crystal & space group & system & theory & result \\
\hline
ZnBa (110) & Pm-3m, #221 & d_slab = 22.6 Å & vdW-DF3-opt1 & density of states N(E) averaged over approximately EF ± 0.2 eV 0.897 states/eV per atom \\
In5Zr2Mg & Pbam, #55 & - & HSE06 & density of states N(E) averaged over approximately EF ± 0.4 eV 0.341 states/eV per atom \\
MnFe4Ni5 & P4/m & - & MACE-MPA-0 (machine-learned potential) & elastic stiffness coefficient c44 122.7 GPa; VRH Poisson's ratio 0.277; isotropic aggregate VP 5.905 km/s; polycrystalline transverse sound velocity 3.282 km/s; θD from elastic constants 482.8 K \\
tetraberyllium boride (100) & P4/nmm, #129 & d_slab = 8.3 Å & r²SCAN+D3(BJ) & specific surface energy 2.5 J m⁻² \\